La$_{2}$AgZn$_{3}$Ge$_{4}$ in P$\bar{4}$m2, no. 115 | DFT-r2SCAN | bulk modulus 82 GPa